amorphous InGaZnO4 of low density (4.75 g/cm³), In atom (bonded to 5 O; 3.22 Å from the defect) at interstitial H (charge -1; as H on metal; nearest metals Ga at 1.7 Å, In at 2.0 Å, In at 2.4 Å, In at 3.2 Å and Ga at 3.4 Å)
functional: DFT (r2SCAN)
remark: such values missed their lab check, which had only other elements; a learned potential made the glass; usually not the lowest form at this charge
C_Q (e²qQ/h) of ¹¹⁵In: -100 MHz
ηQ: 0.79